formula	case	method	remark	result
amorphous MgSiO3 network	one triplet O2 molecule	r2SCAN+rVV10	not checked against measurements; a learned potential made the glass; the search can miss sites where the gas takes an electron or reacts; in some cells a lower path may be missing, or counted from a lower form of the glass, or the gas is partly an ion, which semilocal DFT favours	barrier to permeation (highest point of the easiest path through the glass, relative to the free gas, median over 5 cells) 2.62 eV; barrier to permeation with zero-point energy (highest point of the easiest path through the glass, relative to the free gas, median over 5 cells) 2.67 eV; barrier to diffusion (highest point of the easiest path through the glass, relative to the lowest site, median over 5 cells) 2.35 eV; barrier to diffusion with zero-point energy (highest point of the easiest path through the glass, relative to the lowest site, median over 5 cells) 2.38 eV
amorphous La2Si2O7 network	one H2O molecule, at one cell's bottleneck, in a ring of 2 La, 3 Si and 5 O atoms, centred 1.29 Å from the nearest atom of the undisturbed glass, closest contact H to O 1.82 Å	PBE0-D3(BJ) on r2SCAN+rVV10 geometries	not checked against measurements; a learned potential made the glass; bonds of the glass change; for the intact gas, which may also react with the glass; a lower path may be missing	barrier to permeation (highest point of the easiest path through the glass, relative to the free gas) 0.70 eV
amorphous SnO2 network	one Ne atom, at one cell's bottleneck, in a ring of 5 Sn and 5 O atoms, centred 1.64 Å from the nearest atom of the undisturbed glass, closest contact Ne to O 2.19 Å	PBE0-D3(BJ) on r2SCAN+rVV10 geometries	not checked against measurements; a learned potential made the glass	barrier to permeation (highest point of the easiest path through the glass, relative to the free gas) 2.92 eV; barrier to diffusion (highest point of the easiest path through the glass, relative to the lowest site) 2.23 eV
amorphous GeS2 network	one CH4 molecule, at one cell's bottleneck, in a ring of 12 Ge and 12 S atoms, centred 2.61 Å from the nearest atom of the undisturbed glass, closest contact H to S 2.55 Å	r2SCAN+rVV10	not checked against measurements; a learned potential made the glass	barrier to permeation (highest point of the easiest path through the glass, relative to the free gas) 0.27 eV; barrier to diffusion (highest point of the easiest path through the glass, relative to the lowest site) 0.60 eV; zero-point correction to the barrier to permeation 0.06 eV
BSG (Si30B8O72, B:Si = 4:15)	one N2 molecule, at one cell's bottleneck, in a ring of 9 Si, 1 B and 10 O atoms, centred 1.98 Å from the nearest atom of the undisturbed glass, closest contact N to B 2.50 Å	r2SCAN+rVV10	not checked against measurements; the glass is a bond-switching model	barrier to permeation (highest point of the easiest path through the glass, relative to the free gas) 0.65 eV; barrier to diffusion (highest point of the easiest path through the glass, relative to the lowest site) 0.97 eV; zero-point correction to the barrier to permeation 0.05 eV
amorphous GeSe2	one CH4 molecule, at one cell's bottleneck, centred 2.13 Å from the nearest atom of the undisturbed glass, closest contact H to Se 2.56 Å	PBE0-D3(BJ) on r2SCAN+rVV10 geometries	not checked against measurements; a learned potential made the glass	barrier to permeation (highest point of the easiest path through the glass, relative to the free gas) 0.74 eV; barrier to diffusion (highest point of the easiest path through the glass, relative to the lowest site) 1.04 eV
amorphous Al3O3N network	one Ne atom, at one cell's bottleneck, in a ring of 5 Al, 1 N and 4 O atoms, centred 1.07 Å from the nearest atom of the undisturbed glass, closest contact Ne to Al 2.10 Å	PBE0-D3(BJ) on r2SCAN+rVV10 geometries	not checked against measurements; a learned potential made the glass; bonds of the glass change	barrier to permeation (highest point of the easiest path through the glass, relative to the free gas) 3.13 eV; barrier to diffusion (highest point of the easiest path through the glass, relative to the lowest site) 2.36 eV
amorphous TiSi2O6 network	one NH3 molecule, at one cell's bottleneck, in a ring of 1 Ti, 5 Si and 6 O atoms, centred 1.66 Å from the nearest atom of the undisturbed glass, closest contact H to O 1.76 Å	r2SCAN+rVV10	not checked against measurements; a learned potential made the glass; one of the path's saddles is unconfirmed, so the barrier may be too low; a lower path may be missing	barrier to permeation (highest point of the easiest path through the glass, relative to the free gas) 0.29 eV; barrier to diffusion (highest point of the easiest path through the glass, relative to the lowest site) 1.37 eV; zero-point correction to the barrier to permeation 0.15 eV